According to PBEsol0, In4AlNP4 in R3m (in the unit cell of Ga4AlNP4) has a calculated smallest valence-to-conduction band gap at the same k-point of 1.017 eV.
At the PET-OMAD-S (machine-learned potential) level, Sc2YN3 in I4/mmm (remark: without LO-TO splitting) shows a top zone-centre optical mode of 602 cm^-1.
At the PBE level, YGaAlN3 in P21 shows a me* of 0.69 m0.
At the PBEsol level, an atomically thin sheet of tin monoxide (+0.5% uniaxial strain along the shortest lattice vector) shows a strain energy per atom of -0.007 meV per atom and a 2D uniaxial stress σ (positive in tension) of 0.047 N/m.
According to PBE, KLaO2 in R-3m has a me* of 0.81 m0.
At the r2SCAN level, Tl2CsScF6 in I4/m shows an a-axis length of 6.462 Å, a lattice parameter c of 9.657 Å, a crystallographic density Dx of 5.770 g/cm^3, a mean distance to the closest neighbouring atom of 2.261 Å, a min. F–1NN distance of 2.026 Å and a maximum distance from F to its first-shell neighbors of 2.028 Å.
At the PBE level, Ho4Ni3Ge12 in Pmm2 shows an a-axis length of 4.049 Å, a cell length b of 4.066 Å and a lattice parameter c of 21.52 Å.
According to PBEsol, columbite-type tin dioxide (remark: doubtful) has a mean electronic dielectric constant ε∞ of 4.814 and a long-wavelength refractive index n∞ averaged over polarisation directions of 2.194. Experimentally, SnO2 (rutile, P42/mnm) has an electronic permittivity of 3.92 (low temperature). Experimentally, SnO2 (tetragonal, P42/mnm) has a refractive index of 1.997 (293 K).
At the PBE level, BaSrAl8 in Cmmm (uniaxial [100] strain of +1.6%) shows a lowest optical phonon frequency at Γ (imaginary shown as negative) of 53.73 cm^-1.
According to PBEsol, CdTiN2 in R-3m has an a-axis length of 3.100 Å, a lattice parameter c of 16.09 Å, a crystallographic density Dx of 7.007 g/cm^3, a mean distance to the closest neighbouring atom of 2.167 Å, a min. N–1NN distance of 2.087 Å and a maximum distance from N to its first-shell neighbors of 2.087 Å.
At the PBEsol level, Ag2Ni3Sn2 in C2/m shows a min. Ni–1NN distance of 2.516 Å and a maximum distance from Ni to its first-shell neighbors of 2.677 Å.
According to GFN1-xTB (tight binding), NbW3Se8 in P-6m2 has a c33 of 88.14 GPa, a c44 of 9.64 GPa and a Poisson's ratio (Voigt–Reuss–Hill average) of 0.272.
According to PBEsol, RuCo3N in C2 has a net magnetic moment μ of 0.74 μB/atom.
According to MACE-MPA-0 (machine-learned potential), YScTa2Ga4As4 in C222 (uniaxial [100] strain of +2%) has a cell volume per atom of 17.3 Å^3/atom.
At the HSE06@PBE level, magnesite (magnesium carbonate) shows a calculated smallest valence-to-conduction band gap at the same k-point of 7.627 eV.
At the PBEsol level, CuSnO2 in P4/nmm shows an electronic DOS in a window of about ±0.2 eV centered on the Fermi energy of 0.371 states/eV per atom.